DFT results

Formula  Symmetry  Functional  Result
AlMoO4  Cmmm, #65  r2SCAN+U  volume per atom 10.0 Å³/atom
Ca2TiRuO6  P21/c, #14  r²SCAN  shear modulus G 97 GPa; Young's modulus E 250 GPa